Calculations on ScPt2Cd in Fmmm, No. 69 with r²SCAN yield a volume of 17.0 Å³ per atom.